Simulation summary

ZnTe (P6_3mc) by r2SCAN and r2SCAN+rVV10 => clamped-ion dielectric permittivity ε(∞) 7.78, ε_0 − ε_∞ 2.44, n 2.79, birefringence Δn 0.005, reflectance R (hν < E_g) 0.223, electronic polarizability 9.30 Å³ per formula unit [measured: ZnTe (cubic, point group -43m, F-43m): refractive index 3.06 (single crystal, at 589 nm); ZnTe (zincblende, F-43m): electronic permittivity 7.3]